GaAl2AsSb2 (No. 119), Si(Ga), 1 out of 5
functional: DFT (PBEsol)
substitution energy: 1.33 eV